Calculated properties

Q: What does mBEEF give for the (11-20) surface of Ti4C3Bi (R-3m) (4.7 Å film)?
A: The average DOS within approximately ±0.2 eV of the Fermi level is 0.532 states/eV per atom.

Task: estimate the GGA-PBEsol result for AlGaPd2Mg4 (11-20) (P-6m2, hexagonal) (film thickness 4.4 Å) (remark: doubtful).
Answer: average DOS within approximately ±0.2 eV of the Fermi level 0.723 states/eV per atom

Q: What does GGA-PBEsol give for AlCoU (P-62m, hexagonal) (remark: doubtful)?
A: The average DOS within approximately ±0.2 eV of the Fermi level is 1.439 states/eV per atom.

Task: estimate the GGA-PBEsol result for orthorhombic NbSrO3 (1 0 0) (film thickness 11.3 Å).
Answer: average DOS within approximately ±0.2 eV of the Fermi level 0.377 states/eV per atom

Task: estimate the HSE06 result for the (10-10) surface of CeAgPb (P63mc) (8.4 Å film).
Answer: average DOS within approximately ±0.2 eV of the Fermi level 0.460 states/eV per atom, spin polarization near the Fermi level -13.12 % and maximum local spin moment 1.038 μB

Task: estimate the HSE06 result for Au3Mn (0001) (P63/mmc, hexagonal) (film thickness 4.7 Å) (remark: not the ground state).
Answer: average DOS within approximately ±0.2 eV of the Fermi level 0.357 states/eV per atom and maximum local spin moment 4.599 μB

Q: What does rev-vdW-DF2 give for a (110) film of W5As4 (about 14 Å thick, with Sb for the outermost As)?
A: The average DOS within approximately ±0.2 eV of the Fermi level is 0.568 states/eV per atom.

Task: estimate the GGA-PBEsol result for an isolated sheet of 1T-CrTe2 (N = 2 layers).
Answer: average DOS within approximately ±0.2 eV of the Fermi level 0.619 states/eV per atom, spin polarization near the Fermi level 51.10 % and maximum local spin moment 2.670 μB

Q: What does GGA-PBEsol give for the (10-10) surface of Hf3Ir2CuAl3 (P-62m) (6.2 Å film) (remark: doubtful)?
A: The average DOS within approximately ±0.2 eV of the Fermi level is 0.683 states/eV per atom.

Task: estimate the vdW-DF-cx result for a (101) surface slab of Cu3Ag2 (~8 Å thick, outermost Ag replaced by In) (remark: doubtful).
Answer: average DOS within approximately ±0.2 eV of the Fermi level 0.292 states/eV per atom

Q: What does HSEsol give for Pt6Ba2GeAs (11-20) (R-3m, rhombohedral) (film thickness 10.0 Å)?
A: The average DOS within approximately ±0.2 eV of the Fermi level is 0.254 states/eV per atom.

Task: estimate the r2SCAN+rVV10 result for Ni5Cr (1 1 0) (P4/mmm, tetragonal) (film thickness 8.6 Å).
Answer: average DOS within approximately ±0.2 eV of the Fermi level 1.214 states/eV per atom, spin polarization near the Fermi level -33.16 % and maximum local spin moment 3.606 μB

Q: What does HSE06 give for ScNi2Ge2 (I4/mmm)?
A: The average DOS within approximately ±0.2 eV of the Fermi level is 0.476 states/eV per atom.

Task: estimate the GGA-PBEsol result for the (110) surface of RuCoGa2 (Fm-3m) (4.1 Å film).
Answer: average DOS within approximately ±0.2 eV of the Fermi level 1.269 states/eV per atom, spin polarization near the Fermi level -64.66 % and maximum local spin moment 1.255 μB

Q: What does r2SCAN+SOC give for GaAu2Y3 (1 1 0) (P4/mmm, tetragonal) (film thickness 10.0 Å)?
A: The average DOS within approximately ±0.2 eV of the Fermi level is 0.609 states/eV per atom.

Task: estimate the r²SCAN result for Al6PtLa2Si4 (10-11) (R-3m, rhombohedral) (film thickness 7.2 Å).
Answer: average DOS within approximately ±0.2 eV of the Fermi level 0.287 states/eV per atom

Q: What does GGA-PBEsol give for Zr3Hf2N4 (10-10) (P-3m1, trigonal) (film thickness 5.6 Å)?
A: The average DOS within approximately ±0.2 eV of the Fermi level is 0.802 states/eV per atom.

Q: What does GGA-PBEsol give for Ni2RhTe6 (11-20) (P-31m, trigonal) (film thickness 13.4 Å)?
A: The average DOS within approximately ±0.2 eV of the Fermi level is 0.456 states/eV per atom.

Q: What does HSE06 give for Zn2Ba (1 1 0) (Imma, orthorhombic) (film thickness 10.5 Å)?
A: The average DOS within approximately ±0.2 eV of the Fermi level is 0.497 states/eV per atom.

Task: estimate the SOGGA result for NiAs-type SnIr (1 1 0) (P63/mmc, hexagonal) (film thickness 10.4 Å).
Answer: average DOS within approximately ±0.2 eV of the Fermi level 0.431 states/eV per atom

Task: estimate the r2SCAN+SOC result for In2Au3Pt (1 0 0) (C2/m, monoclinic) (film thickness 6.3 Å).
Answer: average DOS within approximately ±0.2 eV of the Fermi level 0.310 states/eV per atom

Task: estimate the HSE06 result for Hf4Sb2AsP (11-20) (P-3m1, trigonal) (film thickness 7.6 Å).
Answer: average DOS within approximately ±0.2 eV of the Fermi level 0.432 states/eV per atom

Task: estimate the r²SCAN result for Cu2BaSb2 (1 0 0) (P4/nmm, tetragonal) (film thickness 6.9 Å).
Answer: average DOS within approximately ±0.2 eV of the Fermi level 0.431 states/eV per atom

Task: estimate the HSE06 result for Rh2ZrSc (1 1 0) (Fm-3m, cubic) (film thickness 4.6 Å).
Answer: average DOS within approximately ±0.2 eV of the Fermi level 0.558 states/eV per atom

Q: What does HSE06 give for Ni3CoFe (1 1 0) (I4mm, tetragonal) (film thickness 6.9 Å) (remark: doubtful: the cells may be in different spin or electronic states, so their differences needn't come from the stated change)?
A: The average DOS within approximately ±0.2 eV of the Fermi level is 0.225 states/eV per atom, the spin polarization near the Fermi level is -5.36 % and the maximum local spin moment is 3.333 μB.

Task: estimate the r²SCAN result for Nb3Si2 (1 0 1) (P4/mbm, tetragonal) (film thickness 7.7 Å).
Answer: average DOS within approximately ±0.2 eV of the Fermi level 0.601 states/eV per atom

Q: What does HSE12 give for a (110) surface slab of IrYb (≈12-Å-thick layer)?
A: The average DOS within approximately ±0.2 eV of the Fermi level is 0.710 states/eV per atom.

Q: What does SOGGA give for TaTi5N6 (0 1 0) (C2/m, monoclinic) (film thickness 13.5 Å)?
A: The average DOS within approximately ±0.2 eV of the Fermi level is 0.426 states/eV per atom.

Task: estimate the r2SCAN+D3(BJ)-ATM result for VTiNb2O8 (1 0 0) (Cmmm, orthorhombic) (film thickness 9.9 Å).
Answer: average DOS within approximately ±0.2 eV of the Fermi level 0.267 states/eV per atom, spin polarization near the Fermi level 88.89 % and maximum local spin moment 2.012 μB

Q: What does HSE06 give for CoRh (1 1 0) (I41/amd, tetragonal) (film thickness 7.7 Å)?
A: The average DOS within approximately ±0.2 eV of the Fermi level is 0.311 states/eV per atom, the spin polarization near the Fermi level is -34.65 % and the maximum local spin moment is 2.469 μB.

Q: What does r2SCAN+rVV10 give for the (100) surface of Y4InSe3 (I4/mmm) (14.5 Å film)?
A: The average DOS within approximately ±0.2 eV of the Fermi level is 0.289 states/eV per atom.

Task: estimate the LDA result for rock salt ScAs (Fm-3m, cubic).
Answer: average DOS within approximately ±0.2 eV of the Fermi level 0.141 states/eV per atom